Simulation summary

We ran r2SCAN+rVV10 on a surface Al atom (bonded to 3 O, and to C of the adsorbate; 0.4 Å above the adsorbate-free surface's top heavy atom) beside intact adsorbed ZrCp(NMe2)3 on pristine α-Al2O3(0001) (coverage 0.73 per nm²) (remark: partly dissociated, with a bond stretched by over 18%; at best metastable, as a reacted form is lower) and found that its shortest Al–O bond is 1.72 Å, its distance from Al to its farthest bonded O neighbor is 1.77 Å and its Al–C bond length to the adsorbate is 2.13 Å.